Q: What does LDA give for a (11-20) slab of Cr₂AlC [R-3m, #166] (4.2 Å thick)?
A: The vacuum work function is 4.12 eV.